Calculated properties

compound, space group, system, method, energy of a vacancy of Pt with the RPA's correction [eV]
Be2 La1 Pt3, "P6/mmm, no. 191", neutral vacant Pt site, r2SCAN with the RPA's correction, 3.16
Pt2 Ta1, "Immm, no. 71", neutral vacant Pt site, r2SCAN with the RPA's correction, 2.86